PET-MAD-S 1.6 (machine-learned potential) gives zinc blende InSb (uniaxially strained by -0.5% along [111]) an E_strained − E_unstrained of 0.135 meV per atom and a tension-positive uniaxial stress of -0.303 GPa.

PBE+D3(BJ) predicts that PbSiP2 in P3m1 (-0.5% biaxial strain in the (0001) plane) (remark: doubtful: the gap is so narrow that the bands may be crossed or inverted) has a theoretical smallest direct gap of 0.934 eV.

GFN1-xTB (tight binding) gives ZrWS4 in P-3m1 (remark: doubtful: it relaxed to a cell whose proportions differ from the given one's by over 8%) a compression modulus of 58 GPa.

MACE-MPA-0 (machine-learned potential) predicts that Nb2HfBa3O9 in P4/mmm has a lowest q = 0 optical phonon frequency ν_opt (minus sign if imaginary) of 59.48 cm^-1.

PBEsol gives HfZrO4 in P-4m2 (at 6 GPa) a theoretical smallest direct gap of 4.393 eV.

PBE gives W6ZnSiSe6 in P-6 (+0.75% uniaxial strain along [0001]) a density of states within about 0.4 eV of the Fermi energy of 0.319 states/eV per atom, an E_strained − E_unstrained of 0.815 meV per atom and a tension-positive uniaxial stress of 1.932 GPa.

PBEsol gives Ga2MnHf in Cmmm a formation enthalpy of -0.27 eV per atom.

PBEsol gives Cu2InGaO4 in P-3m1 a unit cell dimension a of 3.138 angstrom, a unit-cell edge length c of 11.54 angstrom, a mass density of 6.338 g cm⁻³, a mean nearest-neighbour (NN) spacing of 1.899 angstrom, a minimum first-shell coordination distance d_min of Ga of 2.047 angstrom and a longest Ga–X distance (X = first-shell neighbor) of 2.047 angstrom.

HSE06@PBE predicts that cubic SnRb2Br6 (under 4 GPa) has a theoretical E_gap of 1.75 eV.

r2SCAN gives WMoS2Se2 in P-6m2 a directional harmonic mean hole mass ⟨1/m_h*⟩⁻¹ of 0.714 mₑ.

optB88-vdW predicts that HgMgI4 in P-4m2 ((001) biaxial strain, ε = -1.5%) has a theoretical smallest direct gap of 1.865 eV.

r2SCAN gives MoNbTiSi6 in P2 ((001) biaxial strain, ε = +1.5%) a volume of 14.3 A^3/atom.